With PBEsol, we obtain for the point defect Zn_Nb in WC-type NbN (5.56% Zn substitution) a density of states within about 0.4 eV of the Fermi level of 0.239 states/eV per atom.
Calculations on the (11-20) surface plane of lanthanum iridium cobalt oxide LaIrCoO6 (space group P312, #149) (5.0 Å thick film) with PBEsol (remark: doubtful) yield an ionization energy of 5.97 eV.